DFT results

When a defect pair of a C dopant on an O site and an Y dopant on a Zr site (CO–YZr) in ordered Hf0.5Zr0.5O2 [Pc, #7] (orthorhombic (polar), (001) planes occupied alternately by Hf and Zr, defect charge +1, O site with CN = 3, C1 local symmetry) is calculated with HSE06 at r2SCAN's lattice, the mean distance from C to 2 O neighbours (for the defect's C) is 1.477 Å.